When cleavage of the V(NH2)3–NH2 bond in gas-phase V(NH2)4 is calculated with ωB97M-V//ωB97X-D3(BJ) (remark: not checked against measurements), the BDE(0 K) is 3.16 eV.